compound  symmetry  functional  shear modulus [GPa]  Young's modulus [GPa]
Sr2Si3O8  P21/c  r2SCAN  36  91
Co10Ge3Si7  Pmc21  r2SCAN  123  301
SrCaYBiO6  P-1  r2SCAN  68  175
triclinic CaMgP$_{8}$  P-1  r2SCAN+rVV10  31  79
FePt3Ga4  R3  r2SCAN  58  155
monoclinic V$_{3}$(PO$_{4}$)$_{2}$  P2$_{1}$/c  r2SCAN+U  54  135
BaPd2Sn  P63/mmc  r2SCAN  23  61
triclinic GdIn$_{3}$Ga$_{8}$ClF$_{35}$  P1  r2SCAN  32  70
trigonal ScAu$_{3}$Zn$_{2}$  P-3m1  r2SCAN  37  101
hexagonal Rh$_{3}$Sn$_{2}$Bi  P6/mmm  r2SCAN  72  185
Hf16Ni31AgAl16  I-43m  r2SCAN  46  126
orthorhombic BaBiO$_{3}$  Pnma  PBEsol  36  93
monoclinic SbSe$_{2}$  C2/m  r2SCAN+D4  13  33
monoclinic Lu$_{7}$Pt$_{16}$Cu$_{8}$Be  Cm  r2SCAN  63  167
orthorhombic BiAsTe$_{3}$  Fdd2  r2SCAN+rVV10  13  33
LiSrCo25Ni15Al4B12  R3m  r2SCAN  97  252
Ac3SiS2  Pmma  r2SCAN  37  93
triclinic Nd$_{5}$NSe$_{4}$  P-1  r2SCAN  45  114
orthorhombic Ni$_{8}$N  Pmma  r2SCAN  75  202
cubic Ti$_{8}$Co$_{17}$Al$_{7}$  Fm-3m  r2SCAN  115  285
monoclinic Ni$_{23}$RuO$_{24}$  C2/m  r2SCAN+U  103  265
triclinic SrGeO$_{3}$  P-1  r2SCAN  32  86
monoclinic CsLiB$_{2}$C$_{14}$  P2/m  r2SCAN  75  185
ThCo2P2  P4/nmm  r2SCAN  104  263
orthorhombic Zr$_{4}$GeN$_{2}$  Cmcm  r2SCAN  96  245
trigonal HgZn$_{3}$Te$_{4}$  P3m1  r2SCAN+rVV10  21  54
NaLiMgZn2Sn2S8  P-4  r2SCAN  16  43
tetragonal OsIr$_{2}$  P4/mmm  r2SCAN+rVV10  267  657
Heusler Fe$_{2}$VAl  -  r2SCAN  164  400
HgV2O6  C2/m  r2SCAN+U  21  53
monoclinic CoVO$_{4}$  Cc  r2SCAN+U  90  233
BaCuB2O5  C2  r2SCAN  26  69